Simulation summary

Task: estimate the r2SCAN+rVV10 result for TiN(111), with a full layer of O in the places of the next N, after adsorbing 9.7 F per nm² (0.93 nm² cell) (remark: a rebuilt layer, which a real surface needn't reach).
Answer: work function 6.49 eV and change in work function from the unmodified surface 0.86 eV

Q: What does r2SCAN+rVV10 give for Nb grown pseudomorphically on the clean TiN(100) surface (3 monolayers)?
A: The work function is 4.28 eV, the shortest distance from the first layer to substrate N is 2.14 Å, the Bader charge per atom of the first layer is 0.27 e, the magnitude of the top layer's Hirshfeld spin moment per atom is 0.00 μB and the top layer's d-band centre relative to the Fermi level is 0.76 eV.